DFT results

compound  space group  case  method  result
ordered ZnSe0.5S0.5  P-4m2  -  MVS  average electron effective mass 0.19 mₑ
MoCo4Pt  F-43m  +3% biaxial strain in the (001) plane  LDA  density of electronic states g(E) within roughly 0.2 eV on either side of the Fermi level 1.571 states/eV per atom; near-EF spin polarization -56.20 %; maximum spin magnetic moment on a single atom 0.699 Bohr magnetons